First-principles data

## Zn5Cd3S8 in Cm
hybrid DFT (HSE06) results
remark: doubtful: it includes the strain energy of another functional's geometry
energy relative to the composition-weighted average of ZnS and CdS in their P63mc forms: 17.17 meV/atom